Calculated properties

free-standing (010) slab of polar orthorhombic (Pca21) HfO2 with 6 cation layers, polar axis: c, adsorbed HF: 1 per face, cell area: 26 Å²
functional: r2SCAN+rVV10
remark: not checked against measurements; sensitive to the arrangement of H
magnitude of the vacuum-level offset between the two faces: 0.00 eV
ionization potential change ΔI compared with the bare slab (bulk valence band top to vacuum level, both faces averaged): 0.44 eV

m-ZrO2 (001) slab in vacuum (P21/c, 8 cation layers), H2O adsorbed on both faces, 2 per 27 Å² on each
functional: r2SCAN on r2SCAN+rVV10 geometries
remark: not checked against measurements; sensitive to the arrangement of H
magnitude of the vacuum-level offset between the two faces: 0.01 eV

m-Hf0.5Zr0.5O2 (100) slab in vacuum (P21/c, 6 cation layers), Hf/Zr in alternate layers, double-sided adsorption, 1 H2O per side, cell area 27 Å²
functional: r2SCAN on r2SCAN+rVV10 geometries
remark: not checked against measurements; sensitive to the arrangement of H
magnitude of the vacuum-level offset between the two faces: 0.01 eV